Calculated properties

Pt3Ni (No. 47), (110) surface, 8.8 Å film; EV93; vacuum work function 4.82 eV
UCuSb2 (No. 129); v2-sregTM; DOS near EF (about ±0.2 eV) 1.004 states/eV per atom; spin polarization near the Fermi level 74.38 %; largest on-site spin moment 2.314 Bohr magnetons
Yb6O6Se2S (P-31m); M11; median photon energy of the optical transitions 13.16 eV
Zn6S3Se2Te (No. 156), neutral vacant zinc site (site 6 of 6), 36-atom cell, from the pure elements; LAK (remark: doubtful: it includes the strain energy of another functional's geometry); formation energy E_f 4.05 eV
Fe2Co2Al7 (No. 12); r2SCAN meta-GGA; magnetic moment per atom 0.46 μB/atom
Na3Mn2SbO6 (No. 12); r2SCAN meta-GGA; largest on-site spin moment 4.380 Bohr magnetons
Hg3ZnTe4 (No. 160), (11-20) surface, 9.1 Å film; HSE06 hybrid DFT (remark: doubtful: it includes the strain energy of another functional's geometry); surface energy 0.14 J m⁻²
In3AlAs2Sb2 (No. 160), substitutional germanium impurity at the indium site (next to 1 As and 3 Sb), 1 in 12; SCAN (remark: doubtful: it includes the strain energy of another functional's geometry); substitution energy E_sub 0.86 eV